Calculated properties

We ran a mean-field microkinetic model on r²SCAN+rVV10//rev-vdW-DF2 (worse than guessing on published processes) on Pt thermal ALD process PtF₆/NH₃/H₂ on Pt(111) (doses: 10 Pa for 2 s then 100 Pa for 10 s then 100 Pa for 10 s, with 5 s purges) (remark: this model missed its lab check; saturation is unsure, as dense layers rebuild the surface; etching; that may be false, as this functional puts deposition too far uphill) and found that its net Pt gain per ALD cycle at a substrate temperature of 400 °C is -0.29 atoms/nm².